DFT results

compound & symmetry & system & method & remark & wind effective charge–resistivity product K for current along the hop direction (negative if the atom is pushed with the electrons) [μΩ·cm] \\
\hline
hexagonal Ti5Si3 & P63/mcm, No. 193 & hop of a host Si atom into an adjacent Si vacancy, jump distance 3.88 Å, fractional displacement (0, -0.39, 0.5) & PBEsol + a wind-force scattering model & the same calculation in r2SCAN missed its lab check; may be far off, as the crystal has few carriers; not relaxed in its magnetic state; the calculated sign isn't robust; its sign is often wrong in transition metals; the jump passes through an intermediate minimum & -179 \\